CoNiB (space group Fdd2), (010) surface, 6.9 Å film by LDA → calculated VBM–CBM gap 0.00 eV